DFT results

Ge$_2$I$_6$Mg (C2/m, No. 12) by SCAN+rVV10 -> mean electron effective mass 0.48 electron masses
ordered CdS$_{0.4}$Te$_{0.6}$ (I$\bar{4}$m2, No. 119) by r2SCAN -> mean electron effective mass 0.10 electron masses
RbTaOI2Br2 (C2) by rVV10 -> mean electron effective mass 1.03 electron masses
Sr3Sc2O5S (P4/mmm) by LDA -> mean electron effective mass 0.58 electron masses
ordered Sr$_{0.8}$Ba$_{0.2}$S (I4/mmm, No. 139) by r2SCAN -> mean electron effective mass 0.45 electron masses
RbK2NaI4 (P2/m) by r2SCAN -> mean electron effective mass 0.34 electron masses
Sn2ZnO3 (P21/m) by AK13 -> mean electron effective mass 0.50 electron masses
InSi3C3N (Pm) by r2SCAN -> mean electron effective mass 0.43 electron masses
Br$_5$CsInRb (Pmmm, No. 47) by optB88-vdW -> mean electron effective mass 0.42 electron masses
As$_2$PbTe$_4$ (R$\bar{3}$m, No. 166) by r2SCAN+rVV10 -> mean electron effective mass 0.12 electron masses
AsSbSe$_2$Te (Cm, No. 8) by rVV10 (remark: doubtful) -> mean electron effective mass 0.12 electron masses
AsAuSr$_2$ (R3m, No. 160) by r2SCAN -> mean electron effective mass 0.42 electron masses
Ga$_2$MgO$_4$ (Cmcm, No. 63) by LDA -> mean electron effective mass 0.26 electron masses
Ca$_2$In$_2$Se$_5$ (P$\bar{3}$m1, No. 164) by r2SCAN+D3(BJ) -> mean electron effective mass 0.15 electron masses
Ga5P4As (I-4m2) by r2SCAN+SOC (remark: doubtful) -> mean electron effective mass 0.32 electron masses
TiSiO4 (Cmmm) by LDA -> mean electron effective mass 0.82 electron masses